Simulation summary

- ZnTe in F-43m, +1.6% biaxial strain in the (001) plane: GGA-PBEsol strain energy per atom 2.710 meV per atom, average of the two in-plane principal stresses (tension taken as positive) 1.009 GPa
- Bi2SnTe4 in I-4m2, #119, -1% uniaxial strain along [001]: rev-vdW-DF2 strain energy per atom 0.987 meV per atom, tension-positive uniaxial stress -0.900 GPa
- Ga6AsN5 in P31m, #157, +2.4% biaxial strain in the (0001) plane, other dimensions held: MACE-MPA-0+D3(BJ) (machine-learned potential) strain energy per atom 12.92 meV per atom, average of the two in-plane principal stresses (tension taken as positive) 6.198 GPa
- chalcopyrite InCuSe2 in I-42d, #122, -1% uniaxial strain along [001]: r²SCAN strain energy per atom 0.296 meV per atom, tension-positive uniaxial stress -0.381 GPa
- CuAgRbBr4 in P42/mmc, #131, -1% biaxial strain in the (100) plane: PET-OMat-S (machine-learned potential) strain energy per atom 0.556 meV per atom, average of the two in-plane principal stresses (tension taken as positive) -0.244 GPa
- KCoNiIn9 in P-6m2, +1.2% biaxial strain in the (10-10) plane: PET-MAD-S 1.6 (machine-learned potential) strain energy per atom 1.818 meV per atom, average of the two in-plane principal stresses (tension taken as positive) 1.024 GPa
- Co2MgO4 in Pmmn, #59, -2.4% biaxial strain in the (100) plane: PET-OMAD-S (machine-learned potential) strain energy per atom 12.29 meV per atom, average of the two in-plane principal stresses (tension taken as positive) -8.981 GPa
- cubic ZnS, -1.5% biaxial strain in the (001) plane: GGA-PBE strain energy per atom 2.300 meV per atom, average of the two in-plane principal stresses (tension taken as positive) -1.376 GPa
- MoTe2, 2D sheet, +3% biaxial strain in its plane: GGA-PBE strain energy per atom 21.25 meV per atom, average in-plane stress (tensile positive) 2.855 N/m
- InGaP2 in Pmn21, -1% uniaxial strain along [100]: GFN1-xTB (tight binding) strain energy per atom 0.649 meV per atom, tension-positive uniaxial stress -0.865 GPa
- 8H-SiC, -1% biaxial strain in the (0001) plane: GFN1-xTB (tight binding) strain energy per atom 3.536 meV per atom, average of the two in-plane principal stresses (tension taken as positive) -5.096 GPa
- Mg4H7F in Amm2, #38, -1.5% uniaxial strain along [010], other dimensions held: GGA-PBEsol strain energy per atom 0.929 meV per atom, tension-positive uniaxial stress -1.670 GPa
- TaNbAsP in Imm2, -1.5% uniaxial strain along [100]: PET-MAD-S 1.6 (machine-learned potential) strain energy per atom 2.696 meV per atom, tension-positive uniaxial stress -3.462 GPa
- WHfO4 in P4/mmm, #123, +3% biaxial strain in the (110) plane, other dimensions held: PET-MAD-S 1.6 (machine-learned potential) strain energy per atom 37.95 meV per atom, average of the two in-plane principal stresses (tension taken as positive) 18.61 GPa
- In2SbBi in P21/m, #11, +2.4% biaxial strain in the (001) plane, other dimensions held: GGA-PBEsol (remark: doubtful) strain energy per atom 8.569 meV per atom
- InPS4 in I-4, -0.75% biaxial strain in the (100) plane: MACE-MPA-0 (machine-learned potential) strain energy per atom 0.357 meV per atom, average of the two in-plane principal stresses (tension taken as positive) -0.306 GPa
- WZ GaAs, +2.4% biaxial strain in the (0001) plane: LDA strain energy per atom 13.38 meV per atom, average of the two in-plane principal stresses (tension taken as positive) 3.829 GPa
- WNiSrBaO6 in F-43m, #216, +0.8% uniaxial strain along [001]: PET-OMat-S (machine-learned potential) strain energy per atom 0.410 meV per atom, tension-positive uniaxial stress 1.197 GPa
- Bi2Te3 in R-3m, #166, +0.5% biaxial strain in the (0001) plane: GFN1-xTB (tight binding) strain energy per atom 0.225 meV per atom, average of the two in-plane principal stresses (tension taken as positive) 0.216 GPa
- Hf3ZrO8 in I-42m, +2.4% biaxial strain in the (100) plane: GGA-PBE strain energy per atom 11.48 meV per atom, average of the two in-plane principal stresses (tension taken as positive) 6.438 GPa
- Zr3Si3N8 in R3, +2.4% biaxial strain in the (0001) plane, other dimensions held: PET-OMAD-S (machine-learned potential) strain energy per atom 12.08 meV per atom, average of the two in-plane principal stresses (tension taken as positive) 6.692 GPa
- Al2Ga3N2As3 in R3m, #160, -1.5% uniaxial strain along [0001]: MACE-MPA-0 (machine-learned potential) strain energy per atom 1.850 meV per atom, tension-positive uniaxial stress -2.164 GPa
- BN in P63/mmc, #194, +2% biaxial strain in the (0001) plane: rVV10 strain energy per atom 22.78 meV per atom, average of the two in-plane principal stresses (tension taken as positive) 18.96 GPa
- AgSbCl4 in C2/m, #12, +3% biaxial strain in the (100) plane: PET-OMAD-S+D3(BJ) (machine-learned potential) strain energy per atom 4.816 meV per atom, average of the two in-plane principal stresses (tension taken as positive) 1.023 GPa